Simulation summary

| crystal | space group | system | theory | formation energy from the elements [eV atom⁻¹] | experiment |
|---|---|---|---|---|---|
| 1H-CaAlSi | P6̄m2, #187 | - | r²SCAN | -0.44 | - |
| GeF2 | Ama2 | no spin | r²SCAN | -2.14 | GeF2 (P212121): formation enthalpy = -157.35 kcal/mol (298 K) |